Sc2TiNbGe2 (space group P-4m2) / DFT (PBEsol) / minimum optical phonon frequency ω_min at the Γ point (imaginary modes negative) 123.1 cm^-1 / basal-plane ρ_e-ph at 300 K 45.50 μΩ-cm / e-ph resistivity at 300 K (I ∥ c) 79.45 μΩ-cm / λ_ep 0.335 / electron mean free path (EMFP) at 300 K 3.309 nm
Ni3Ge (space group P6_3/mmc), +2.4% uniaxial strain parallel to [1-100] / DFT-LDA / minimum optical phonon frequency ω_min at the Γ point (imaginary modes negative) 33.08 cm^-1
tetragonal TiSrO3, -1% uniaxial strain parallel to [100] / DFT (PBEsol) / minimum optical phonon frequency ω_min at the Γ point (imaginary modes negative) -82.94 cm^-1 / average electronic part of the relative permittivity 6.322 / static refractive index n(0) averaged over directions 2.514 [experiment: unstrained TiSrO3 (Pm-3m): electronic permittivity 6.1 (refractive index squared); unstrained TiSrO3 (cubic perovskite, Pm-3m): refractive index 2.38 (single crystal, n0)]
ordered Na0.5Li1.5Se (space group P-4m2) / DFT-LDA / minimum optical phonon frequency ω_min at the Γ point (imaginary modes negative) 96.36 cm^-1
Cu2NaAsTe4 (space group I-42m) / DFT (PBEsol) / minimum optical phonon frequency ω_min at the Γ point (imaginary modes negative) -26.70 cm^-1
In3Ba3Ge2SbO14 (space group P321) / SevenNet-l3i5+D3(BJ) (machine-learned potential) / minimum optical phonon frequency ω_min at the Γ point (imaginary modes negative) -59.02 cm^-1
Au3Zn (space group I4/mmm) / HSE06 hybrid DFT / minimum optical phonon frequency ω_min at the Γ point (imaginary modes negative) 58.27 cm^-1
ZnSnSeTe (space group Pm) / HSE06 hybrid DFT / minimum optical phonon frequency ω_min at the Γ point (imaginary modes negative) 40.25 cm^-1